Ag2B2S2TeSe in C2; MACE-MPA-0 (machine-learned potential) (remark: doubtful: it relaxed to a cell whose proportions differ from the given one's by over 8%); shear modulus (Hill average): 11.07 GPa; Young's modulus (Hill average): 31.16 GPa; Poisson's ratio (Hill average): 0.408; longitudinal speed of sound in a polycrystal: 3.576 km/s; transverse speed of sound in a polycrystal: 1.410 km/s; elastic Debye temperature: 178.5 K
Y2HfTaZn12 in P-6m2; MACE-MPA-0 (machine-learned potential); shear modulus (Hill average): 33.84 GPa; Young's modulus (Hill average): 89.10 GPa; elastic constant C11: 115.0 GPa; elastic constant C12: 65.61 GPa; elastic constant C13: 54.12 GPa; elastic constant C33: 153.1 GPa
Ti2NbGa2 in P4/mbm; PET-OMat-S (machine-learned potential); shear modulus (Hill average): 63.39 GPa; Young's modulus (Hill average): 163.6 GPa; elastic constant C11: 214.2 GPa; elastic constant C12: 87.59 GPa; elastic constant C13: 105.6 GPa; elastic constant C33: 152.9 GPa
MoAsF6 in R-3; MACE-MPA-0 (machine-learned potential); shear modulus (Hill average): 21.30 GPa; Young's modulus (Hill average): 51.29 GPa; elastic constant C11: 54.80 GPa; elastic constant C12: -0.07 GPa; elastic constant C13: 26.38 GPa; elastic constant C33: 58.28 GPa
VCr4Mo2 in R-3m; MACE-MPA-0 (machine-learned potential); shear modulus (Hill average): 95.04 GPa; Young's modulus (Hill average): 255.9 GPa; elastic constant C11: 401.6 GPa; elastic constant C12: 206.6 GPa; elastic constant C13: 229.0 GPa; elastic constant C33: 360.9 GPa
InB5AsSb5 in P3m1; SevenNet-l3i5 (machine-learned potential); shear modulus (Hill average): 36.56 GPa; Young's modulus (Hill average): 91.78 GPa; elastic constant C11: 113.9 GPa; elastic constant C12: 25.68 GPa; elastic constant C13: 39.83 GPa; elastic constant C33: 127.3 GPa
Ti5ZnGe2 in I4/mmm; SevenNet-0 (machine-learned potential); shear modulus (Hill average): 16.35 GPa; Young's modulus (Hill average): 47.00 GPa; elastic constant C11: 139.4 GPa; elastic constant C12: 113.6 GPa; elastic constant C13: 117.3 GPa; elastic constant C33: 155.2 GPa
TiSeS4 in P2/m; PET-OMAD-S+D3(BJ) (machine-learned potential) (remark: doubtful: it relaxed to a cell whose proportions differ from the given one's by over 8%); shear modulus (Hill average): 32.94 GPa; Young's modulus (Hill average): 81.51 GPa; Poisson's ratio (Hill average): 0.237